First-principles data

* methyl-functionalized amorphous SiO₂ (model of SiOCH) with 2.8 Si-CH₃/nm² and 1.4 OH/nm², reaction O-H* + SiH3Cl → O-SiH2Cl* + H2, 1.45 nm² cell: HSE06-D3(BJ)//r²SCAN+rVV10 (remark: r2SCAN+rVV10 missed its lab check on barriers; one patch of a glass that a learned potential made; the slab may have a lower form) activation barrier (from the adsorbed state) 1.59 eV, transition-state energy (relative to the separated reactants) 1.04 eV
* Ge(100)-(2×1), with one H on each dimer atom, etch step (*Ge)2(*GeH)GeF + HF(g) → (*Ge)(*GeH)GeF2 + *GeH (HF breaking the Ge-Ge back bond), 1.28 nm² cell: RPBE//r²SCAN+rVV10 (remark: r2SCAN+rVV10 missed its lab check on barriers) activation barrier (from the adsorbed state) 1.71 eV, transition-state energy (relative to the separated reactants) 1.51 eV, reverse barrier 1.08 eV